{"formula": "rhombohedral Y8Ge3Se5", "sg": "R-3m, rhombohedral", "xc": "r2SCAN", "remark": "doubtful: it includes the strain energy of another functional's geometry", "ΔHf [eV/atom]": -1.78}
{"formula": "trigonal Au3Ag2In4", "sg": "P3m1, trigonal", "xc": "r2SCAN", "ΔHf [eV/atom]": -0.19}